Computed values

Crystal & Symmetry & Theory & Volume per atom [Å3/atom] \\
\hline
rhombohedral TiV$_{2}$C$_{2}$ & R$\bar{3}$m & MACE-MPA-0 (machine-learned potential) & 11 \\
trigonal Y$_{3}$AsS$_{2}$ & P$\bar{3}$m1 & r²SCAN & 22 \\
tetragonal TlHBr$_{2}$ & I4/mcm & SevenNet-0 (machine-learned potential) & 30 \\
Ba2Mg2Au2Si3Ge & C2 & PET-MAD-S 1.6 (machine-learned potential) & 22 \\
orthorhombic AuAgCu$_{2}$ & Pmmm & r²SCAN & 14 \\
monoclinic ordered Rb$_{0.2}$K$_{0.8}$F & C2/m & r²SCAN & 20 \\
trigonal Au$_{2}$Cu$_{2}$Sn$_{3}$Bi & P3m1 & PET-MAD-S 1.6 (machine-learned potential) & 21 \\
hexagonal Sr$_{2}$NiCu & P6$_{3}$/mmc & r2SCAN+rVV10 & 29 \\
monoclinic Cu$_{3}$Au$_{2}$Sn & C2 & vdW-DF3-opt2 & 15 \\
monoclinic Hf$_{3}$SSe$_{3}$Te$_{2}$ & Cm & rev-vdW-DF2 & 26 \\
monoclinic BaTiS$_{4}$ & C2/c & PET-MAD-S 1.6 (machine-learned potential) & 28 \\
monoclinic GaAlS$_{2}$Se & Cm & HSE & 23 \\